crystal, space group, case, functional, result, experiment
MgZn4S5, "I-4, #82", -, r²SCAN+rVV10, D_calc 3.71 g/cm^3; energy above the lowest-energy combination of other phases 20 meV/atom; crystal binding energy relative to isolated atoms 3.49 eV per atom, -
NiAs-type PtSb, -, -, DFT (PBEsol), D_calc 12.77 g/cm^3; energy above the lowest-energy combination of other phases -5 meV/atom; DOS at E_F 0.46 per eV per atom, -
NdCo2Ge2, I4/mmm, -, DFT (r2SCAN), D_calc 8.12 g/cm^3; energy above the lowest-energy combination of other phases -36 meV/atom; DOS at E_F 0.55 per eV per atom, -
Ti3InB, Pm-3m, -, r²SCAN+rVV10, D_calc 5.59 g/cm^3; energy above the lowest-energy combination of other phases 24 meV/atom; crystal binding energy relative to isolated atoms 5.22 eV per atom; DOS at E_F 0.29 per eV per atom, -
double perovskite lanthanum magnesium titanate, -, -, DFT (r2SCAN), D_calc 6.07 g/cm^3; energy above the lowest-energy combination of other phases -29 meV/atom; crystal binding energy relative to isolated atoms 6.69 eV per atom, -
ZrAgBe, Cmcm, -, DFT (r2SCAN), D_calc 7.17 g/cm^3; energy above the lowest-energy combination of other phases -13 meV/atom; crystal binding energy relative to isolated atoms 4.30 eV per atom; DOS at E_F 0.56 per eV per atom, -
Pd, Fm-3m, no spin, r²SCAN+rVV10, D_calc 12.01 g/cm^3; crystal binding energy relative to isolated atoms 4.43 eV per atom; DOS at E_F 2.274 per eV per atom, "Pd (cubic, Fm-3m): density = 12 g/cm³ (293 K); Pd (fcc, Fm-3m): cohesive energy = 3.91 eV per atom (sublimation energy)"
MgNi5As2, "P2_1/m, #11", -, DFT (r2SCAN), D_calc 7.54 g/cm^3; energy above the lowest-energy combination of other phases 74 meV/atom; crystal binding energy relative to isolated atoms 4.06 eV per atom; DOS at E_F 0.54 per eV per atom, -
BiInO4, P2/c, -, DFT (r2SCAN), D_calc 8.21 g/cm^3; energy above the lowest-energy combination of other phases 31 meV/atom; crystal binding energy relative to isolated atoms 3.94 eV per atom, -
ThGeSe, "I4/mmm, #139", -, DFT (r2SCAN), D_calc 8.76 g/cm^3; energy above the lowest-energy combination of other phases -97 meV/atom; crystal binding energy relative to isolated atoms 5.57 eV per atom; DOS at E_F 0.16 per eV per atom, ThGeSe (P4/nmm): density = 8.91 g/cm³ (from X-ray cell)
Zn4Ni5Te3O18, "P3, #143", -, r²SCAN+U, D_calc 6.42 g/cm^3; energy above the lowest-energy combination of other phases 10 meV/atom, -
Gd7FeSc8O16, "R-3m, #166", -, DFT (r2SCAN), D_calc 5.43 g/cm^3; energy above the lowest-energy combination of other phases 286 meV/atom; crystal binding energy relative to isolated atoms 6.36 eV per atom; DOS at E_F 0.18 per eV per atom, -
cerium monosilicide, "Pnma, #62", -, DFT (r2SCAN), D_calc 5.71 g/cm^3; energy above the lowest-energy combination of other phases 11 meV/atom; crystal binding energy relative to isolated atoms 5.06 eV per atom; DOS at E_F 1.15 per eV per atom, density = 5.67 g/cm³ (X-ray density)
CrSn15Te16, Im-3m, -, r²SCAN+rVV10, D_calc 6.46 g/cm^3; energy above the lowest-energy combination of other phases 22 meV/atom; crystal binding energy relative to isolated atoms 3.26 eV per atom; DOS at E_F 0.14 per eV per atom, -
Ni16Sn15GeO48, "R3, #146", -, hybrid DFT (HSE06), D_calc 6.71 g/cm^3; energy above the lowest-energy combination of other phases 53 meV/atom, -
UNiSi, Pnma, -, DFT (r2SCAN), D_calc 11.44 g/cm^3; energy above the lowest-energy combination of other phases 52 meV/atom; DOS at E_F 0.76 per eV per atom, -